First-principles data

Calculations on InScZnO4 in R3m, No. 160 (+2% biaxial strain in (0001), no Poisson relaxation) with optB86b-vdW yield a hole effective mass mh* harmonically averaged over directions of 0.814 mₑ.
Calculations on MgZnSSe in R3m, No. 160 with r2SCAN meta-GGA yield a hole effective mass mh* harmonically averaged over directions of 0.481 mₑ.